Simulation summary

compound & symmetry & case & functional & remark & result & measured \\
\hline
TaSiC$_{2}$ & P6$_{3}$mc & - & DFT (PBEsol) & - & electronic density of states near the Fermi level (within about 0.2 eV) 0.354 states/eV per atom & - \\
TaNb$_{3}$CN$_{3}$ & Pmm2 & uniaxial strain ∥ [001]: +1% & rVV10 & - & electronic density of states near the Fermi level (within about 0.2 eV) 0.379 states/eV per atom & - \\
Fe5Co3Pt2 & P4/mmm & - & PW91 & - & electronic density of states near the Fermi level (within about 0.2 eV) 0.690 states/eV per atom; spin polarization ratio near the Fermi energy -56.35 %; largest atomic spin magnetic moment 3.057 μB & - \\
ZrRu3C & Pm-3m & at 6 GPa & DFT (r2SCAN) & - & electronic density of states near the Fermi level (within about 0.2 eV) 0.278 states/eV per atom & - \\
HfZr$_{2}$Ta$_{2}$N$_{5}$ & R-3m & - & DFT (PBEsol) & - & electronic density of states near the Fermi level (within about 0.2 eV) 0.343 states/eV per atom & - \\
PtNiSi$_{2}$ & Pmn2$_{1}$ & biaxially strained by -3% in the (001) plane & DFT (PBE) & - & electronic density of states near the Fermi level (within about 0.2 eV) 0.323 states/eV per atom; strain energy 22.63 meV atom⁻¹; average in-plane stress (tensile positive) -8.869 GPa & - \\
TiNbGe$_{2}$Si$_{2}$ & C2 & biaxially strained by -1.6% in the (100) plane & DFT (PBEsol) & - & electronic density of states near the Fermi level (within about 0.2 eV) 0.280 states/eV per atom & - \\
CsCl-type LaAg & - & - & DFT (r2SCAN) & - & electronic density of states near the Fermi level (within about 0.2 eV) 0.850 states/eV per atom; average Fermi velocity 5.295 10⁵ m/s & - \\
iron palladium & R-3m & - & DFT (PBE) & - & electronic density of states near the Fermi level (within about 0.2 eV) 0.831 states/eV per atom; average Fermi velocity 3.953 10⁵ m/s; spin polarization ratio near the Fermi energy -67.70 %; largest atomic spin magnetic moment 2.867 μB & FePd (CuAuI type, P4/mmm): ordered moment = 2.85 μB (for Fe) \\
ReTiS$_{2}$Se$_{2}$ & P3m1 & pressurized to 1.5 GPa & WC & - & electronic density of states near the Fermi level (within about 0.2 eV) 0.760 states/eV per atom & - \\
palladium silicide & P6$_{3}$/mmc & pressurized to 4.5 GPa & AM05 & - & electronic density of states near the Fermi level (within about 0.2 eV) 0.436 states/eV per atom & - \\
Ti$_{3}$IrSi$_{4}$ & Pm & uniaxial strain ∥ [100]: -2.25% & DFT (PBE) & - & electronic density of states near the Fermi level (within about 0.2 eV) 0.608 states/eV per atom & - \\
1T-titanium diselenide & - & - & DFT-LDA & - & electronic density of states near the Fermi level (within about 0.2 eV) 0.329 states/eV per atom; average Fermi velocity 4.531 10⁵ m/s & - \\
BiVS$_{4}$ & P-6m2 & uniaxial strain ∥ [11-20]: +2.4% & DFT-LDA & - & electronic density of states near the Fermi level (within about 0.2 eV) 0.860 states/eV per atom; spin polarization ratio near the Fermi energy -24.83 %; largest atomic spin magnetic moment 0.507 μB & - \\
iron diantimonide & Pnnm & - & DFT (PBEsol) & doubtful & electronic density of states near the Fermi level (within about 0.2 eV) 0.450 states/eV per atom & - \\
CrNbTe4 & Cmmm & - & DFT (r2SCAN) & - & electronic density of states near the Fermi level (within about 0.2 eV) 0.432 states/eV per atom; spin polarization ratio near the Fermi energy 42.24 %; largest atomic spin magnetic moment 3.019 μB & - \\